1. freestanding (101)-oriented HfO<sub>2</sub> thin film 16 cation layers thick, cut from the ferroelectric orthorhombic Pca2_1 phase, polar axis along c, clean surfaces, labeled by the as-cut polarization: r2SCAN+rVV10 (remark: not checked against measurements; the film left that phase as it relaxed, and what it became depends on the search; the phase may yet survive in DFT; a lower form may have been missed) eff. coordination no., cation layer 13 from the positive-polarization side 6.8, eff. coordination no., cation layer 14 from the positive-polarization side 6.9, eff. coordination no., cation layer 15 from the positive-polarization side 6.7, eff. coordination no., cation layer 16 from the positive-polarization side 5.3